DFT results

Compound	Symmetry	System	Theory	Remark	Quadrupole coupling eQVzz/h of ⁹¹Zr [MHz]
monoclinic ZrO<sub>2</sub>	-	Cl-on-O substitution next to a Ta-on-Zr substitution, charge +1, spin 1/2, on the O site with 3 Zr at a mean 2.09 Å, about C1 symmetry, nucleus: Zr with 7 O at 2.04 to 2.25 Å, 3.34 Å from the atom with the most spin	PBEsol on HSE06 geometries	not checked against measurements	-27.6
HfZrO4	Pc	Sc on Hf's site next to W on Hf's site, polar orthorhombic phase, Hf and Zr in alternate (001) planes, charge 0, spin 1/2, about C1 symmetry, nucleus: Zr with 7 O at 2.03 to 2.25 Å, 3.47 Å from the atom with the most spin	PBEsol on HSE06 geometries	not checked against measurements	21.8